Crystal  Space group  Functional  Result
Pt1 S2 Se4 Zr2  P3m1  rVV10  elastic stiffness c44 12.19 GPa; Poisson's ratio (Voigt–Reuss–Hill average) 0.248
Al1 B2 Ga2 P5  R3m  PET-OMAD-S (machine-learned potential)  elastic stiffness c44 49.37 GPa; Poisson's ratio (Voigt–Reuss–Hill average) 0.261; hardness (Vickers, empirical estimate) 8.723 GPa; aggregate compressional wave velocity VP 7.202 km s⁻¹; vt (polycrystal) 4.097 km s⁻¹; θD from the mean sound velocity 532.1 K
Au2 La1 Si2  P4/nmm  PET-OMat-S (machine-learned potential)  elastic stiffness c44 52.65 GPa; Poisson's ratio (Voigt–Reuss–Hill average) 0.330; aggregate compressional wave velocity VP 4.007 km s⁻¹; vt (polycrystal) 2.017 km s⁻¹; θD from the mean sound velocity 248.1 K
Cr3 Fe1 Mo2  R-3m  MACE-MPA-0 (machine-learned potential)  elastic stiffness c44 71.04 GPa; Poisson's ratio (Voigt–Reuss–Hill average) 0.303; aggregate compressional wave velocity VP 5.656 km s⁻¹; vt (polycrystal) 3.009 km s⁻¹; θD from the mean sound velocity 425.9 K
Mo1 Ni4 Pt4  I4/mmm  PET-OMat-S (machine-learned potential)  elastic stiffness c44 111.2 GPa; Poisson's ratio (Voigt–Reuss–Hill average) 0.330; aggregate compressional wave velocity VP 4.677 km s⁻¹; vt (polycrystal) 2.356 km s⁻¹; θD from the mean sound velocity 329.3 K
Al3 Nb4  I4/mmm  PET-OMAD-S (machine-learned potential)  elastic stiffness c44 48.06 GPa; Poisson's ratio (Voigt–Reuss–Hill average) 0.357
Ir2 Pb3 Ru1 Sc3  P-62m  PET-OMAD-S (machine-learned potential)  elastic stiffness c44 63.96 GPa; Poisson's ratio (Voigt–Reuss–Hill average) 0.291; aggregate compressional wave velocity VP 4.080 km s⁻¹; vt (polycrystal) 2.216 km s⁻¹; θD from the mean sound velocity 276.1 K
RuNi3Cu4  P-4m2  PBEsol  elastic stiffness c44 115.5 GPa; Poisson's ratio (Voigt–Reuss–Hill average) 0.335; aggregate compressional wave velocity VP 5.444 km s⁻¹; vt (polycrystal) 2.715 km s⁻¹; θD from the mean sound velocity 404.2 K